First-principles data

[PBEsol on r2SCAN+rVV10 geometries] perovskite-type BaZrO3 with 2 Al on the Zr sublattice and 1 vacancy on the O sublattice per 8 formula units, lowest-energy ordering among those sampled, stress-free, SG Amm2, pseudocubic lattice parameters ordered a ≤ b ≤ c (remark: not checked against measurements; its symmetry isn't settled): average a-axis dynamical effective charge of barium = 2.67 e, average Ba Born charge Z* parallel to b = 2.67 e, mean cc component of the Born effective charge tensor of Ba = 2.86 e, average a-axis dynamical effective charge of zirconium = 5.87 e, average Zr Born charge Z* parallel to b = 5.87 e, mean cc component of the Born effective charge tensor of Zr = 6.05 e